Simulation summary

compound; space group; case; method; remark; result
GaAs; F-43m, cubic; F interstitial at the As core of the perfect 60° dislocation, Burgers vector 1/2⟨110⟩, line along ⟨110⟩, glide plane (111), core structure: glide set, with a 5/7 ring and a single period, one defect per 16.0 Å of line; r2SCAN; "this method missed its lab check in Si; includes the potential of a charged line, which depends on the cell"; "E_b to the dislocation (E_b > 0 attractive), E_F at midgap, q_core = +1, q_bulk = -1 0.75 eV; defect–dislocation interaction energy at defect charge q = -1, with attraction counted as positive 0.51 eV"
hydroxylated hexagonal La2O3(0001) with a surface OH concentration of 10.0 × 10¹⁴ cm⁻²; -; "surface O atom (bonded to 5 La; 3.3 Å below the adsorbate-free surface's top heavy atom) beside reacted XeF2 (split into Xe (with no bond to the surface) and 2 × F (on La)), coverage 0.83 per nm²"; r2SCAN on r2SCAN+rVV10 geometries; "one of several forms of this termination; the surface is metastable, as it has a lower form; other products may be lower; a little less sure, as it converged slowly"; final-state Bader charge of O, including the core-hole charge -0.85 e
zinc blende InP; -; P_In-P_In, charge +1, spin 1/2, about C1 symmetry, nucleus: In with 4 P at 2.54 to 2.61 Å, 6.35 Å from the atom with the most spin; HSE06; "this charge is never the stable one; the isotropic part lacks core polarization"; "¹¹⁵In isotropic hyperfine constant 107 MHz; ¹¹⁵In dipolar hyperfine coupling T (A∥ = A_iso + 2T) 5.61 MHz"
solid phase of FeRu2(CO)12; -; molecular crystal, space group Aea2, 4 formula units per primitive cell; r2SCAN-D4//rev-vdW-DF2; the same calculation in rev-vdW-DF2 missed its lab check on differences between like compounds; molar enthalpy of sublimation at T = 298 K 101.4 kJ mol⁻¹